Calculated properties

| Crystal | Space group | Case | Theory | Remark | Result |
|---|---|---|---|---|---|
| amorphous indium gallium zinc oxide with an atomic ratio of In:Ga:Zn = 5:1:3 | - | Ga atom (bonded to 4 O; 3.08 Å from the defect) at an O vacancy holding one H (charge -1; as H on metal; the missing O was bonded to 4 In; nearest metals In at 1.8 Å, In at 1.9 Å, In at 2.1 Å, In at 2.8 Å and Ga at 3.7 Å) | HSE06 on r2SCAN geometries | such values missed their lab check; a learned potential made the glass; it may ionize in a larger cell; metals trap two of the electrons, and in HSE06 such forms are almost never as stable as charge +1 | quadrupole interaction constant C_Q of the ⁷¹Ga nucleus -17.4 MHz |
| bare Ir(111) | - | O atom (in O3Ru; bonded to Ru, and to Ir of the surface; one of 2 alike) of the adsorbed product of the step RuO4 → RuO3* + O*, coverage 0.98 per nm² | r2SCAN+rVV10 | the product may have lower forms | r(O-Ru) 1.82 angstrom; d(O–Ir_surf) 1.99 angstrom; vertical distance above the highest heavy atom of the adsorbate-free surface 2.0 angstrom |
| SiOₓ (amorphous, x = 1.75, cell formula Si40O70) | - | reaction Si-Si + NH3 → Si-NH2 + H-Si of one molecule with one Si-Si bond, activated complex, typical 2.31 Å Si–Si bond, attacked Si bonded to 3 O and 1 Si, the Si that leaves bonded to 3 O and 1 Si at 104°, 112° and 113° to the bond | r2SCAN+rVV10 | the glass is a bond-switching model; other bonds change too | wavenumber of the imaginary mode with the remaining glass immobilised 1374 1/cm; distance d between the Si at the site of attack and the leaving Si 2.51 angstrom; Si···N separation of the attacked centre and the guest molecule's N 1.76 angstrom; distance d(N–H) between the molecule's N and the H being transferred 1.51 angstrom; separation between the departing silicon and the hydrogen being transferred 2.07 angstrom |
| N-on-O substitutional defect near the amorphous HfO2/amorphous InGaZn4O7 heterointerface | - | d = 0.7 Å from interface 2 into a-HfO2, local coordination 3 × Hf | r2SCAN | one site in one model; the defect moves or rebonds away from this site; includes a wider rearrangement of the stack; not converged with the cell's size; its depth differs with its charge; the same calculation in HSE06 missed its lab check | (+5/+4) charge transition level above the a-InGaZn4O7 VBM 1.07 eV |
| Q³ α-cristobalite SiO2(101) surface (4.9 SiOH nm⁻²) | - | band of the O-H stretch of OH bonded to Si (one mode per cell) at the reacting site before the step O-SiMe3* + GaMe3 → O-GaMe2* + SiMe4 (earlier: SiMe3(NMe2) binds at O-H and loses NMe2 as HNMe2), computational cell 1.6 nm² in area | r2SCAN+rVV10 | - | ⟨d⟩ of the stretching bonds 0.963 angstrom; Cartesian interatomic force constant along the bond 48.9 eV/Å² |
| trigonal niobium subnitride | P-31m | one F atom captured by the N monovacancy, minimum-energy N site, F bound to 6 Nb, vacancy formation energy included, F precursor HF liberating H2, N referenced to the pure element | PBEsol on rescaled r2SCAN geometries | not checked against measurements | dissolution energy neglecting zero-point vibrations 5.14 eV; heat of solution with the ZPE correction calculated in r2SCAN 5.07 eV |
| cubic gold | Fm-3m | substitutional Ca dopant (Ca_{Au}) | optB86b-vdW on r2SCAN geometries | not checked against measurements | E_sol(Ca) vs. bulk Ca -2.14 eV |
| vitreous Nb2O5 | - | reaction Nb-O + NH3 → Nb-NH2 + H-O of one molecule with one Nb-O bond, at one typical 2 Å bond of the attacked NbO6 unit, leaving O shared by 2 Nb with a bond angle of 148°, product-state values | r2SCAN+rVV10 | a learned potential made the glass; other bonds change too; the attacked bond doesn't fully break | d(Nb–O) between the attacked and leaving atoms 2.26 angstrom; Nb···N separation of the attacked centre and the guest molecule's N 2.21 angstrom; distance d(N–H) between the molecule's N and the H being transferred 2.73 angstrom; separation between the departing oxygen and the hydrogen being transferred 0.98 angstrom |
| diamond(100)-(2×1), with one H on each dimer atom | - | etch step H2O2(g) → H2O (near the surface, with no covalent bond to it) + O (on a further C and a further H), with the surface's C-H parted (the first reaction of H2O2 near the C-C back bond of (*C)2(*CH)CH), 1.01 nm² cell | RPBE//r2SCAN+rVV10 | r2SCAN+rVV10 missed its lab check on barriers; another bond may react more easily; its electronic state is in doubt | intrinsic activation energy (relative to the adsorbed reactant) 1.39 eV; transition-state energy relative to the separated reactants 1.47 eV; backward reaction barrier 3.96 eV; overall energy barrier (largest energy rise from any state to any later state) 1.47 eV |
| polar orthorhombic hafnium(IV) oxide | Pca2_1 | substitutional W impurity at the Hf site (W_{Hf}), charge -3, spin 1/2, about C1 symmetry, nucleus: O with 1 W at 2.03 Å and 3 Hf at 2.04 to 2.86 Å, 2.03 Å from the atom with the most spin | PBEsol on HSE06 geometries | the electron may be partly the host's own; the sign means little, as η is near 1 | ¹⁷O NQCC -2.67 MHz |
| 4H-carborundum | - | B–Cl defect pair (B_{Si}–Cl_{C}), lowest formation energy configuration for each q | DD-r2SCAN | not checked against measurements | lowest principal elastic dipole moment at charge 0 (positive sign: defect expands the lattice) 2.7 eV; P2 (q = 0), elastic dipole tensor eigenvalue with P1 ≤ P2 ≤ P3 (positive for expansion) 7.5 eV; elastic dipole tensor, max. principal value (q = 0, > 0 for expansion) 13.3 eV |
| aqueous cleavage of the Sn-O bond of Sn(CH3)(OH)2-OSn(OH)2CH3 (a cluster model of a tin-oxo resist) by Cl⁻ | - | microsolvated by 3 extra waters, 1 mol/L etchant, metal binds the entering ligand first | PBE0-D3(BJ)/SMD//B3LYP-D4 | this method missed its lab check; includes the metal's uptake of water; the metal may hold too few waters; forms with a further bridge, which can be much lower, were left out | reactant-complex free energy at 25 °C, referenced to the free reactants -0.8 kJ/mol; ΔG_TS1 relative to the sum of the isolated reactants (Sn–Cl bond making, T = 25 °C) 8.1 kJ/mol; Gibbs energy at 25 °C of the second transition state, where the tin–oxygen bond breaks, referenced to infinitely separated reactants 8.6 kJ/mol; relative free energy of the product complex (PC) at 25 °C, with the sum of the isolated reactants set to zero -7.7 kJ/mol |
| bare rutile TiO2(110) | - | ordered monolayer of the carboxylic acid C12H24O3 (R-COOH → RCOO* + H*, R = 11-hydroxyundecyl, H* on a surface anion), Γ = 2.61 molecules nm⁻², 1/cell | rev-vdW-DF2 | sensitive to the slab's thickness | number of tail bonds in the gauche conformation 0 per cell; mean number of adsorbate–substrate bonds 2 per molecule; mean bonding distance between oxygen in the molecule and titanium in the surface 2.08 angstrom |
| a single Ti adatom on Co(0001) under 3% of biaxial tension | - | - | transition-state theory on r2SCAN+rVV10 with RPBE's prefactor | not checked against measurements; only a scale, as the barrier is under 3 kT | surface-diffusion hop rate per path, lowest-barrier direction, 400 °C 3e+11 s⁻¹ |
| an O vacancy in amorphous In-Ga oxide (In:Ga = 1:5) | - | - | HISS | a learned potential made the glass; not checked against measurements | std. dev. over samples of the long-range hopping barrier from the deepest site, charge +2 0.21 eV |
| NbB2 | P6/mmm | O migration by the interstitial mechanism | PBEsol on rescaled r2SCAN geometries | not checked against measurements; the real crystal is probably full of vacancies, unlike this ideal one | migration barrier for 3D diffusion without ZPE correction 1.04 eV; activation energy for three-dimensional migration including r2SCAN zero-point energy 1.00 eV |
| layered hexagonal GaN co-doped with 8.33 cat% Mg and 8.33 cat% Ti, held flat | - | +2% biaxial strain relative to the wurtzite phase's (0001) plane, one Ga40Mg4Ti4N48 SQS cell | HSE06 on r2SCAN+rVV10 geometries | not checked against measurements | top of the valence band relative to that in the wurtzite film after aligning at the anion sites 0.52 eV; energy of the lowest unoccupied state measured from the wurtzite film's, with the anions as the common reference 0.26 eV |
| (0001) facet of Ti5Si3, Si/Ti-terminated, with adsorbed SiH | - | slab area 1.44 × 10⁻¹⁴ cm² per cell | rev-vdW-DF2 | the program warned about an electronic state | φ (coverage 0.7 nm⁻²) 4.62 eV; adsorbate Bader charge, averaged over the adlayer, at 0.7 adsorbates/nm² -0.73 e; φ (coverage 4.2 nm⁻²) 4.60 eV; φ (coverage 13.9 nm⁻²) 4.43 eV; adsorbate Bader charge, averaged over the adlayer, at 13.9 adsorbates/nm² -0.20 e |
| isolated Cl atom on free-standing pristine single-layer 1H-WSe2 | - | as landed | RPBE-D3(0) on r2SCAN+rVV10 geometries | - | total magnetic moment μ_tot (spin contribution) 1 Bohr magnetons |
| hydroxylated hexagonal La2O3(0001) surface with 10.0 OH/nm² | - | reaction OH* + N2H4 → NHNH2* + H2O (surface group's replacement), slab model with a 1.20 nm² lateral cell | r2SCAN+rVV10 | - | d(La-N) of the new bond, product 2.57 angstrom |
| wurtzite aluminium nitride | P6_3mc | Hf–Ti defect pair (Hf_{Al}–Ti_{Al}), lowest formation energy configuration for each q | HSE06 | the spin is unsure; not checked against measurements | hydrostatic strain-induced shift in formation energy for charge state q = -1 at ΔV/V = -1.5%, with EF at the valence band maximum 325 meV; hydrostatic strain-induced shift in formation energy for charge state q = -1 at ΔV/V = +1.5%, with EF at the valence band maximum -318 meV; strain-induced shift in formation energy under -2% in-plane biaxial strain on (001), q = -1, EF = E_VBM 820 meV; strain-induced shift in formation energy under +2% in-plane biaxial strain on (001), q = -1, EF = E_VBM -930 meV; strain-induced shift in formation energy for the lowest-energy defect orientation, uniaxial stress along [100], -1% strain, q = -1, EF = E_VBM 114 meV; strain-induced shift in formation energy for the lowest-energy defect orientation, uniaxial stress along [100], +1% strain, q = -1, EF = E_VBM -190 meV |
| trigonal Ni2Al3 | P-3m1 | Ar interstitial (Ar_{i}), p(Ar) = 1 bar, compound formation neglected | r2SCAN+rVV10 on rescaled r2SCAN geometries | not checked against measurements | log10 of the argon solubility (atoms per host atom) at 100 °C -96.2; log10 of the argon solubility (atoms per host atom) at 400 °C -56.3; log10 of the argon solubility (atoms per host atom) at 800 °C -37.7 |
| rutile germanium(IV) oxide | - | F–Si defect pair (F_{O}–Si_{Ge}), charge state +1, C_2v symmetry | PBEsol at r2SCAN's lattice | - | d_min(Si–O) at the defect 1.714 angstrom; ⟨d(F–Ge)⟩ over 2 Ge neighbors of the defect F 2.027 angstrom |
| gaseous InBr3(C2H4) | - | name: tribromo(ethylene)indium | ωB97M-V//ωB97X-D3(BJ) | - | change in anion energy upon optimization from the neutral structure to loosely bound fragments -1.35 eV |